Simulation summary

We ran r2SCAN+rVV10 on Sc2SnO2 (space group #139) and found that its volume per atom is 16.9 Å³/atom.
When Zr2Se2S (space group #166) is calculated with r2SCAN+rVV10, the volume per atom is 22.1 Å³/atom.
When Mo12NiSi3 (space group #202) is calculated with r2SCAN meta-GGA, the volume per atom is 14.5 Å³/atom.
We ran r2SCAN+rVV10 on aluminum sulfide (space group #167) and found that its volume per atom is 17.1 Å³/atom.